DFT results

At the the learned potential PET-MAD, at its own relaxed structure and not DFT's level, KAg2Ca3O6 (space group Cm) shows a volume in a learned potential, at its own relaxed structure of 14.15 Å³ per atom, a formation energy in a learned potential, at its own relaxed structures of -1.865 eV per atom and an energy above rivals in a learned potential, at its own relaxed structures of 53 meV per atom.
According to r²SCAN+U, Sr2NiIrO6 (space group C2/m) has a density-of-states mass of the electrons of 6.20 mₑ, an electrons' least distance to the next band, among the states near their edge of 0.21 eV, an electron mass in the lightest direction of 1.50 mₑ, an electron mass in the heaviest direction of 36.64 mₑ, an electrons' distance to the next band at their edge of 0.38 eV and a density-of-states mass of the holes of 9.16 mₑ.
At the r²SCAN+rVV10 level, Sn$_2$I (space group P$\bar{3}$m1) shows a volume of 40.8 Å³/atom.
At the r²SCAN level, PtCuZn (space group Cmmm) shows a volume of 13.4 Å³/atom.
According to r²SCAN, LaLuAl$_2$O$_6$ (space group Pmn2$_1$) has a density of 7.34 g/cm³ and a cohesive energy of 6.82 eV/atom.
At the r²SCAN+rVV10 level, Cs2PdI6 (space group I4/mmm) shows a density-of-states mass of the electrons of 0.37 mₑ, an electron mass in the lightest direction of 0.07 mₑ, an electron mass in the heaviest direction of 0.98 mₑ, an electrons' distance to the next band at their edge of 0.93 eV, a density-of-states mass of the holes of 3.18 mₑ and a hole mass in the lightest direction of 1.08 mₑ.
According to r²SCAN, KAl(CN$_2$)$_2$ (space group I4/mcm) has a calculated band gap of 4.30 eV.
At the r²SCAN+rVV10 level, RbSn$_2$F$_5$ (space group Fmm2) shows a density of 4.93 g/cm³, an energy above competing phases of 7 meV/atom and a cohesive energy of 4.15 eV/atom.
At the GGA-PBE level, Y$_2$MgSn$_2$ (space group P4/mbm) (wavelength: 300, thickness: 10) shows a chroma C* of 1, a share of sunlight that a flat surface absorbs of 48 %, a share of daylight that a film 10 nm thick passes of 24 % and a width of the hyperbolic range of photon energy of 0.00 eV.
According to linear response in PBEsol, LiLuHg$_2$ (space group Fm$\bar{3}$m) has an electron-phonon coupling λ of 0.76.
According to r²SCAN+rVV10, LiCl$_2$ (space group P4$_2$/mnm) has a largest atomic moment of 0.40 μB, a magnetisation of 0.17 T and a lead of parallel spins over the best other order of 2.9 meV per magnetic atom.
At the r²SCAN+D4 level, AsOBr (space group C2) shows a density of 3.93 g/cm³ and an energy above competing phases of 1 meV/atom.